With HSE06, we obtain for AsNaO5Ru [C2/c, no. 15] a calculated bandgap energy of 2.20 eV.